DFT results

ScNiAuIn in F-43m / r²SCAN / volume: 17.2 Å³/atom
NiIr in Pmma / r²SCAN / volume: 12.4 Å³/atom
La₂Pt₃SnGe₄ in P4̄m2, no. 115 / r²SCAN / volume: 20.4 Å³/atom
Hf3Pt2AuZn3 in P-62m / r²SCAN / volume: 17.2 Å³/atom
Ti₂RuPt in Cmcm, no. 63 / r²SCAN / volume: 15.1 Å³/atom
AcAsO₄ in P2₁/c, no. 14 / r²SCAN / volume: 14.9 Å³/atom
Sr₂Ni₄InSn₃ in P4̄m2, no. 115 / r²SCAN / volume: 20.8 Å³/atom
CeAc₂CrO₆ in Fm3̄m, no. 225 / r2SCAN+U / volume: 14.8 Å³/atom
CaPdPtGa2 in I-4m2 / r²SCAN / volume: 18.6 Å³/atom
Ca₄Rh₄Si₃ in C2/c, no. 15 / r²SCAN / volume: 19.1 Å³/atom
NaGa₂PaCl₈ in P2/m, no. 10 / r2SCAN+rVV10 / volume: 30.1 Å³/atom
Mg₄Au in I4/m, no. 87 / r²SCAN / volume: 20.3 Å³/atom